First-principles data

Calculations on P at the O position in haydeeite (MgH6Cu3O6Cl2) (1 in 18) with N12 (remark: doubtful: it includes the strain energy of another functional's geometry) yield a substitution energy of 4.13 eV. With DFT-PBEsol, we obtain for V substituting for Hf (site 2 of 2) in Hf2ZrTi3N6 (P3m1) (1 in 8) a substitution energy of 1.45 eV.